Calculated properties

We ran HSE06 on BiCoTlCl6 (11-20) in P312, #149 (d_slab = 6.7 Å) and found that its computed band gap is 4.14 eV.

We ran PBEsol on Zn3Cu2Au3 (10-10) in P-62m, #189 (d_slab = 12.1 Å) and found that its computed band gap is 0.00 eV.

We ran HSE06 on RhGdSi (110) in Pnma, #62 (d_slab = 3.7 Å) and found that its computed band gap is 0.00 eV.

When CuNiCo4 (11-20) in P3m1, #156 (d_slab = 6.1 Å) is calculated with HSE06, the computed band gap is 0.00 eV.